Q: What does r2SCAN+U give for monoclinic Cs3PuP2O8 [C2/m, monoclinic]?
A: The Pu magnetic moment is 4.44 Bohr magnetons.

When USbSe (P4/nmm) is measured, the ordered moment is 1.5 μB (ZrSiS type, for U).
Q: What does r2SCAN+rVV10 give for tetragonal USbSe [P4/nmm, tetragonal]?
A: The U magnetic moment is 2.58 Bohr magnetons, the Sb magnetic moment is -0.05 Bohr magnetons and the Se magnetic moment is -0.05 Bohr magnetons.